Calculated properties

AuAg intermetallic [P4/mmm] was studied in DFT-PBEsol, where its lowest zone-centre optic mode frequency (negative when imaginary) equals 102.2 cm⁻¹.

Ge3Si2C [Cm] was studied in PET-OMAD-S (machine-learned potential), where its lowest zone-centre optic mode frequency (negative when imaginary) equals 44.65 cm⁻¹.

Ga2AsCl [Pmn21] (+1% biaxial strain in the (001) plane) was studied in PET-MAD-S 1.6 (machine-learned potential), where its lowest zone-centre optic mode frequency (negative when imaginary) equals 43.33 cm⁻¹.

ordered Hg0.5Zn0.5Te [R3m] (+1.2% biaxial strain in the (0001) plane) was studied in PET-MAD-S 1.6 (machine-learned potential), where its lowest zone-centre optic mode frequency (negative when imaginary) equals 26.92 cm⁻¹.